DFT results

Al(111) on SiO2(100) (rutile structure) by r²SCAN+rVV10 (remark: this method failed its lab check) → work of separation W$_{sep}$ 0.27 J/m2, effective work of adhesion min(W$_{sep}$, 2γ_metal) 0.27 J/m2, contact angle θ 137 degrees [experiment: Al on SiO2: work of adhesion 0.844 J/m² (1073 K, liquid metal, in high vacuum, sessile drop)]